First-principles data

Crystal	Functional	Remark	Reaction energy for separately adsorbed reactants and products [eV]
surface reaction C5H5* → cyclo[CCHCHCHCH]* + H* over Mo(110)	rev-vdW-DF2	not checked against measurements	-0.31